Computed values

Calculations on CsO [Cmce, No. 64] (uniaxially strained by +2.25% along [010]) with HSE06 hybrid DFT yield a calculated minimum direct band gap of 3.247 eV. With OFR2, we obtain for MgCu$_{6}$In [P$\bar{6}$m2, No. 187] a formation enthalpy of -0.02 eV atom⁻¹. Calculations on RbBrF$_{6}$ [R$\bar{3}$m, No. 166] (+3% (10$\bar{1}$0) biaxial strain) with r²SCAN+D3(BJ)-ATM yield a strain energy of 3.380 meV/atom and a mean in-plane stress σ$_{∥}$ (positive = tensile) of 1.024 GPa. Calculations on WC-type ZrSe [P-6m2] with HISS (remark: without LO-TO splitting) yield a highest Γ-point phonon frequency of 250 cm⁻¹.